First-principles data

Task: estimate the DFT-PBE result for Sn<sub>2</sub>CdO<sub>3</sub> (space group Cmme, #67).
Answer: density of states within about 0.4 eV of the Fermi level 0.175 states/eV per atom

Q: What does DFT-PBE give for Ru<sub>3</sub>AuAlB<sub>7</sub> (space group Pm, #6) (under biaxial strain of -2% in the (001) plane)?
A: The density of states within about 0.4 eV of the Fermi level is 0.251 states/eV per atom.